K2FeGeTe4 [#121] (+0.5% uniaxial strain along [001]) was studied in M06-SX, where its volume equals 32.8 Å³/atom.
Within GFN1-xTB (tight binding), SnSiGe2 [#160] (at 2 GPa) is found to have a volume of 24.7 Å³/atom.
Within vdW-DF, Y2ScInN4 [Cmmm] is found to have a volume of 14.1 Å³/atom.
Within DFT (PBEsol), Sn5GeSi3C [#8] is found to have a volume of 24.6 Å³/atom.
Within HSE12, RuCoNiAl3 [P4mm] (-2% biaxial strain in the (001) plane) is found to have a volume of 11.7 Å³/atom.
Cd5MgS4TeSe [#6] was studied in PET-OMAD-S (machine-learned potential), where its volume equals 26.4 Å³/atom.
Mg3HgO4 [#187] was studied in AM05, where its volume equals 13.1 Å³/atom.
Within GFN1-xTB (tight binding), Pb4SSe2Te [#123] (+0.5% biaxial strain in the (001) plane) is found to have a volume of 26.7 Å³/atom.